Computed values

At the rMGGAC level, Ga2AgSbTe2 in No. 119 (keeping the AgGa2AsTe2 lattice) shows a theoretical minimum vertical band gap of 0.855 eV.

At the HISS level, AlGa4In2N7 in No. 44 shows a theoretical minimum vertical band gap of 2.621 eV.

At the HISS level, CdLiNaSiS2Se2 in No. 1 shows a theoretical minimum vertical band gap of 3.634 eV.

According to HSE06, Al2MgGeO6 in No. 146 has a theoretical minimum vertical band gap of 6.500 eV.